Simulation summary

Crystal; Space group; Case; Functional; Result
V2MoGe2; P4/mbm; -; HSE06; atomic volume 14.1 Å³/atom
NiCu; P63/mmc; -; r2SCAN; "DOS near E_F (about ±0.2 eV) 0.844 states/eV per atom; average v_F 3.427 10⁵ m/s"
SiO2; I-42d; Fe_Si, 12.5% Fe; r2SCAN; "unit-cell parameter a 5.021 Å; c-axis length 7.150 Å; average distance from the impurity site to the 4 nearest atoms 1.763 Å; change in cell volume per atom 0.740 %"
La2Rh3AuSb4; C222; Zr substituting for La, 1 in 6; r2SCAN; "unit-cell parameter a 6.521 Å; b-axis length 6.526 Å; c-axis length 10.53 Å; average distance from the impurity site to the 18 nearest atoms 3.563 Å; change in cell volume per atom -0.049 %"